First-principles data

lone copper adatom at a B step on Cu(111) whose edge has magnesium in every second site / transition-state theory on PBEsol with r2SCAN+rVV10's prefactor (remark: the same calculation in r2SCAN+rVV10 missed its lab check on barriers; the adatom is metastable, as it's lower once it enters or rearranges the surface; the added element's arrangement is assumed; only a scale, as the barrier is under 3 kT) / terrace hopping rate per path at 100 °C 1.7e+11 s⁻¹ / terrace hopping rate per path at 250 °C 3.4e+11 s⁻¹ / terrace hopping rate per path at 400 °C 5.1e+11 s⁻¹